DFT results

barium zirconium borate in R$\bar{3}$c, no. 167; HSE06; ΔE$_{f}$ -3.07 eV per atom
CsAlAsBr7 in P3m1; r2SCAN+rVV10; ΔE$_{f}$ -1.13 eV per atom
Ba$_{5}$Pb$_{11}$F$_{32}$ in I4/mmm, no. 139; PBE0; ΔE$_{f}$ -2.93 eV per atom
Pb2PdCl6 in P21/c; HSE06+D3; ΔE$_{f}$ -1.11 eV per atom
WBeB$_{2}$ in Pnma, no. 62; r2SCAN; ΔE$_{f}$ -0.17 eV per atom
potassium acid sulfate in P2$_{1}$2$_{1}$2$_{1}$, no. 19; r2SCAN; ΔE$_{f}$ -1.65 eV per atom [measured: KHSO4 (Pbca): formation enthalpy -1161 kJ/mol (298 K)]
L12 TiPt$_{3}$ in Pm$\bar{3}$m, no. 221; r2SCAN; ΔE$_{f}$ -0.92 eV per atom
Rb$_{2}$YTiCl$_{6}$ in P$\bar{3}$m1, no. 164; r2SCAN+U; ΔE$_{f}$ -2.17 eV per atom
Ta$_{2}$VN$_{3}$ in P$\bar{6}$2m, no. 189; r2SCAN; ΔE$_{f}$ -1.30 eV per atom
PtBr2 in C2/m; HSE06+D3; ΔE$_{f}$ -0.24 eV per atom [measured: PtBr2 (phase not stated): formation enthalpy -19.2 kcal/mol (298 K)]
UIrGe in P$\bar{6}$2m, no. 189; r2SCAN; ΔE$_{f}$ -0.72 eV per atom
Lu$_{2}$PtSi in Amm2, no. 38; r2SCAN; ΔE$_{f}$ -1.11 eV per atom
AgTeI in P4122; r2SCAN+rVV10; ΔE$_{f}$ -0.15 eV per atom
Pd3Pt3In2Ge in P-62m; r2SCAN; ΔE$_{f}$ -0.46 eV per atom
CuNi(TeO3)2 in P21/m; HSE06; ΔE$_{f}$ -0.97 eV per atom
Li$_{4}$Sc$_{2}$MgB$_{2}$ in P$\bar{6}$m2, no. 187; r2SCAN; ΔE$_{f}$ -0.26 eV per atom
BaThSe$_{3}$ in Pnma, no. 62; r2SCAN; ΔE$_{f}$ -2.21 eV per atom
ScNi$_{2}$Al$_{3}$ in P6/mmm, no. 191; r2SCAN; ΔE$_{f}$ -0.65 eV per atom
HgIn$_{2}$Te$_{4}$ in C2/m, no. 12; r2SCAN+rVV10; ΔE$_{f}$ -0.32 eV per atom
L12 ZrRh$_{3}$ in Pm$\bar{3}$m, no. 221; PBE; ΔE$_{f}$ -0.69 eV per atom
LiNbSe$_{2}$ in P6$_{3}$/mmc, no. 194; HSE06+D3; ΔE$_{f}$ -1.32 eV per atom
RbCo$_{4}$O$_{8}$ in P$\bar{1}$, no. 2; r2SCAN; ΔE$_{f}$ -1.32 eV per atom
EuGeSi in P$\bar{3}$m1, no. 164; r2SCAN; ΔE$_{f}$ -0.57 eV per atom
SrBeAs$_{2}$ in Imm2, no. 44; r2SCAN; ΔE$_{f}$ -0.81 eV per atom